Calculated properties

Within r²SCAN, TiTaB4 (P6/mmm) is found to have an average Bader volume per Ti atom of 8.3 Å³, an average Bader volume per Ta atom of 11.3 Å³ and an average Bader volume per B atom of 8.3 Å³.
Within r²SCAN, La2Mo2C3 (C2/m) is found to have an imaginary part of the interband dielectric function at 0.5 eV of 54, an imaginary part of the interband dielectric function at 0.75 eV of 41, an imaginary part of the interband dielectric function at 1 eV of 29, an imaginary part of the interband dielectric function at 1.25 eV of 29, an imaginary part of the interband dielectric function at 1.5 eV of 23 and an imaginary part of the interband dielectric function at 2 eV of 15.